compound & symmetry & method & calculated smallest direct band-gap energy Eg,dir [eV] & calculated Eg (with SOC) [eV] \\
\hline
caustic soda & P21/m, #11 & HSE & 5.37 & 5.37 \\